{"formula": "FrRuCl₂F₄", "sg": "P-1", "xc": "PBEsol", "remark": "not the ground state", "formation energy [eV/atom]": -1.72}
{"formula": "Sr₄SbBr₅", "sg": "C2/m", "xc": "PBEsol", "formation energy [eV/atom]": -1.98}
{"formula": "CdPbAsSb", "sg": "Cc", "xc": "rVV10", "formation energy [eV/atom]": 0.08}
{"formula": "MgHgS₂", "sg": "Pmc2₁", "xc": "SOGGA11", "formation energy [eV/atom]": -0.72}
{"formula": "KRuSe₂", "sg": "R3m", "xc": "BLYP", "formation energy [eV/atom]": -0.54}
{"formula": "Ge₂Si₃", "sg": "P6₃/mmc", "xc": "PBEsol", "formation energy [eV/atom]": 0.29}
{"formula": "Cu₄TiTe₄", "sg": "I-42m", "xc": "BLYP", "remark": "doubtful: it includes the strain energy of another functional's geometry", "formation energy [eV/atom]": -0.32}
{"formula": "ScZrAl", "sg": "I4mm", "xc": "r2SCAN", "formation energy [eV/atom]": -0.33}
{"formula": "Ta3Ti3N4", "sg": "P4mm", "xc": "PBEsol", "formation energy [eV/atom]": -1.24}
{"formula": "CoPd3", "sg": "I4/mmm", "xc": "PET-OMat-S (machine-learned potential)", "formation energy [eV/atom]": 0.03}
{"formula": "CrB₂ (chromium diboride)", "sg": "R-3m", "xc": "MACE-MPA-0 (machine-learned potential)", "formation energy [eV/atom]": -0.40, "observed": "CrB2 (P6/mmm): formation enthalpy = -130 kJ/mol (298 K)"}
{"formula": "CaZnAsI", "sg": "R-3m", "xc": "PET-OMat-S+D3(BJ) (machine-learned potential)", "formation energy [eV/atom]": -1.12}
{"formula": "TiMo₂AlN₄", "sg": "P3m1", "xc": "AM05", "remark": "doubtful: it includes the strain energy of another functional's geometry", "formation energy [eV/atom]": -0.95}
{"formula": "Hf₅Zr₃S₄", "sg": "Cm", "xc": "HSE06", "formation energy [eV/atom]": -1.18}
{"formula": "NbW5", "sg": "P-3m1", "xc": "HSE06", "formation energy [eV/atom]": -0.05}
{"formula": "Mg2AuAg", "sg": "Fm-3m", "xc": "r2SCAN+SOC", "formation energy [eV/atom]": -0.44}
{"formula": "SnSi₃CGe₃", "sg": "Pm", "xc": "SevenNet-0 (machine-learned potential)", "formation energy [eV/atom]": 0.30}
{"formula": "Sr₂CdI₆", "sg": "P-31m", "xc": "mBEEF", "remark": "doubtful: it includes the strain energy of another functional's geometry", "formation energy [eV/atom]": -1.60}
{"formula": "InGaZnO4", "sg": "R3m", "xc": "SevenNet-0 (machine-learned potential)", "formation energy [eV/atom]": -1.68}
{"formula": "In₂Al₂N₃As", "sg": "C2", "xc": "PBEsol", "formation energy [eV/atom]": -0.47}
{"formula": "Na₂WO₂F₄", "sg": "C2/m", "xc": "vdW-DF2", "formation energy [eV/atom]": -2.73}
{"formula": "Ag2MgGeTe4", "sg": "I-4", "xc": "AM05", "formation energy [eV/atom]": -0.23}
{"formula": "MgNi₂Ga", "sg": "P4/mmm", "xc": "SevenNet-l3i5 (machine-learned potential)", "formation energy [eV/atom]": -0.34}
{"formula": "AlVO4", "sg": "P2/c", "xc": "BLYP", "formation energy [eV/atom]": -2.90}
{"formula": "V₂B", "sg": "I4/mcm", "xc": "HSE06", "formation energy [eV/atom]": -0.68}
{"formula": "MgSO₄ (anhydrous magnesium sulfate)", "sg": "I4₁/amd", "xc": "r2SCAN", "formation energy [eV/atom]": -2.10, "observed": "MgSO4 (orthorhombic): formation enthalpy = -1278.2 kJ/mol (298 K)"}
{"formula": "Tl₂GaAl₂N₅", "sg": "I-4m2", "xc": "r2SCAN", "remark": "doubtful: two programs disagree under PBEsol", "formation energy [eV/atom]": -0.34}
{"formula": "Ta₅Ge", "sg": "Cmmm", "xc": "PET-OMAD-S (machine-learned potential)", "formation energy [eV/atom]": -0.12}
{"formula": "LaSc₃O₆", "sg": "R3", "xc": "r2SCAN", "formation energy [eV/atom]": -3.79}
{"formula": "Nb₂CuC", "sg": "R-3m", "xc": "HSE06", "formation energy [eV/atom]": -0.32}
{"formula": "Na2MnSnSTe3", "sg": "Cm", "xc": "PBEsol", "formation energy [eV/atom]": -0.44}
{"formula": "InGa₃P₃As", "sg": "R3m", "xc": "r2SCAN", "formation energy [eV/atom]": -0.43}